Calculated properties

1. ScFeRh2 (P4/mmm): r2SCAN meta-GGA real permittivity ε′ at 633 nm 0.06, imaginary part of the relative permittivity at 633 nm 27
2. CrCsP2SeS6 (C2): r2SCAN+rVV10 b-axis electron effective mass 2.2 m₀, electron effective mass m* along a direction tilted 2° from the reciprocal axis a* 14 m₀
3. BaCsSbF6 (P3): r2SCAN meta-GGA electron DOS mass m_de 4.3 m₀, effective conduction band density of states (300 K) 2.3e+20 cm^-3, splitting between the lowest and second-lowest conduction bands 0.24 eV, hole mass 9.5 m₀, m*_DOS,h 15 m₀, 300 K effective density of valence-band states N_V 1.4e+21 cm^-3
4. Ni3CoCa2Ge4 (P-4m2): r2SCAN + SOC magneto-crystalline anisotropy energy density K_MCA -0.17 MJ/m³, magneto-crystalline anisotropy energy E_MCA -0.17 meV per magnetic atom